{"formula": "Ta atom at the [11̄00]-axis symmetric tilt grain boundary on the (112̄4) plane of hcp Ru", "case": "Γ = 1/0.65 atoms/nm²", "xc": "DFT (PBEsol)", "remark": "the same calculation in r2SCAN missed its lab check", "solute segregation energy to the lowest-energy site from a substitutional site in bulk Ru (negative if bound) [eV]": -0.52}